According to rev-vdW-DF2, the band of the wag of H bonded to two Si (one mode per cell) at the reacting site after the step Si2H5* → SiH* + SiH4(g) (at two bonded surface atoms (Si-Si2H5 and Si-H)) on Si(110) covered with hydrogen except at the reacting site (cell covering 1.3 square nanometres) (remark: the product may have lower forms) has a harmonic wavenumber of 674 cm-1.

At the r2SCAN meta-GGA level, a nearest-neighbor P_Si–C_Si pair in α-quartz SiO2 (charge +1, C1 symmetry, local vibrational mode: the 2nd highest of 4) (remark: its lab check passed, but had no case like this) shows a harmonic wavenumber of 1505 cm-1 and a harmonic wavenumber (¹³C in place of ¹²C at the defect's C) of 1466 cm-1.